DFT results

We ran r2SCAN+rVV10 on Ba2ZnHfSe5 in Cmc21, no. 36 and found that its mean Bader basin volume (Ba) is 26.4 Å³, its mean Bader basin volume (Zn) is 14.8 Å³, its mean Bader basin volume (Hf) is 13.7 Å³ and its mean Bader basin volume (Se) is 33.5 Å³. When Ta2Nb2Mn in I4/mmm, no. 139 is calculated with DFT-r2SCAN, the electrons per atom (filled shells, Ta 5d) is 3.9, the band centre from the Fermi level (filled shells, Ta 5d) is -2.17 eV, the electrons per atom (filled shells, Nb 4d) is 4.3, the band centre from the Fermi level (filled shells, Nb 4d) is -1.80 eV, the electrons per atom (filled shells, Mn 3d) is 5.9 and the band centre from the Fermi level (filled shells, Mn 3d) is -1.63 eV. When MgSiO3 in Pbca, no. 61 is calculated with r2SCAN shifted to the HSE06 gap, the refractive index at 589 nm (along a) is 1.63, the refractive index at 589 nm (along b) is 1.64 and the refractive index at 589 nm (along c) is 1.64. Experimentally, it has a refractive index of 1.659 (enstatite, at 589 nm, mean index). We ran DFT-r2SCAN on BaAu3In in Cmcm, no. 63 and found that its interband ε2 (3 eV) is 6.1 and its interband ε2 (5 eV) is 4.7. When La3Ga3Al in C2/m, no. 12 is calculated with DFT-r2SCAN, the electrons per atom (filled shells, La 5d) is 2.1, the band centre from the Fermi level (filled shells, La 5d) is -1.56 eV, the electrons per atom (filled shells, La 4f) is 0.1, the band centre from the Fermi level (filled shells, La 4f) is -1.10 eV, the electrons per atom (filled shells, Ga 4s) is 1.1 and the band centre from the Fermi level (filled shells, Ga 4s) is -6.00 eV. When BaAuZn in P-6m2, no. 187 is calculated with DFT-r2SCAN, the interband ε2 (3 eV) is 4.3 and the interband ε2 (5 eV) is 6.1. When Ta5Nb2Co6 in R-3m is calculated with DFT-r2SCAN, the volume is 14.2 Å³/atom. When Ba2MgAu4Si3 in P-4m2 is calculated with DFT-r2SCAN, the interband ε2 (0.5 eV) is 43, the interband ε2 (0.75 eV) is 28, the interband ε2 (1 eV) is 23, the interband ε2 (1.25 eV) is 16, the interband ε2 (1.5 eV) is 14 and the interband ε2 (2 eV) is 17. We ran r2SCAN+U on Ba2CrO4 in Pnma and found that its electrons per atom (filled shells, Ba 5p) is 5.9, its band centre from the valence band top (filled shells, Ba 5p) is -12.48 eV, its electrons per atom (filled shells, Cr 3d) is 4.0, its band centre from the valence band top (filled shells, Cr 3d) is -3.72 eV, its electrons per atom (filled shells, O 2p) is 5.0 and its band centre from the valence band top (filled shells, O 2p) is -3.59 eV. When LiSbF4 in P213, no. 198 is calculated with DFT-r2SCAN, the distance to the next valence band is 0.00 eV. When Sr3CaIr in C2/c, no. 15 is calculated with r2SCAN+rVV10, the calculated band gap is 0.00 eV. We ran DFT-r2SCAN on Sc5O6 in C2/m, no. 12 and found that its absorption of a small sphere in water (400 to 700 nm) is 63 μm²/μm³ and its absorption of a small sphere in water (700 to 1350 nm) is 8.2 μm²/μm³.